Calculations on R-3m KPrS2(10-14) on P-4m2 InGaAs2(100) [zincblende (110)] with r2SCAN+rVV10 yield an ideal work of separation (W_sep) of 0.57 J m-2, a minimum interfacial distance of 2.65 Å and an interface dipole potential step ΔV of -1.21 eV.